Calculated properties

At the HSE06-D3(BJ)//r2SCAN+rVV10 level, the reaction Al* + 3 HCOOH(g) → Al vacancy holding 3 H + Al(HCOO)3(g) at a top Al atom (originally bonded to 3 O) on clean a-Al2O3 (periodic surface cell, 1.11 nm² in area) (remark: r2SCAN+rVV10 missed its lab check on which materials etch; one patch of a glass that a learned potential made) shows an overall reaction energy per atom removed of -2.61 eV.

According to RPBE//r2SCAN+rVV10, the reaction Ni* + 2 Cl* + 2 Hhfac(g) → Ni(hfac)2(g) + 2 HCl(g) at the added Ni atom (originally bonded to 4 Cl) on NiCl2(10-14) with an extra NiCl2 formula unit (periodic surface cell, 1.44 nm² in area) (remark: r2SCAN+rVV10 missed its lab check on which materials etch; a structure isn't fully relaxed; another spin state is close in energy; its electronic state is in doubt) has an overall reaction energy per atom removed of -0.25 eV.

According to rev-vdW-DF2//r2SCAN+rVV10, the reaction Zr* + 4 F* + 4 Al(CH3)3(g) → Zr vacancy + Zr(CH3)4(g) + 4 AlF(CH3)2(g) at a top Zr atom (originally bonded to 6 F) on β-ZrF4(100) slab (periodic surface cell, 1.54 nm² in area) (remark: r2SCAN+rVV10 missed its lab check on which materials etch) has an overall reaction energy per atom removed of 3.97 eV.

At the HSE06-D3(BJ)//r2SCAN+rVV10 level, the reaction Hf* + 4 F* + 2 SiI4(g) → Hf vacancy + HfF2I2(g) + 2 SiFI3(g) at a top Hf atom (originally bonded to 6 F) on HfF4 in the amorphous phase (periodic surface cell, 1.39 nm² in area) (remark: r2SCAN+rVV10 missed its lab check on which materials etch; one site of one small amorphous model) shows an overall reaction energy per atom removed of 2.42 eV.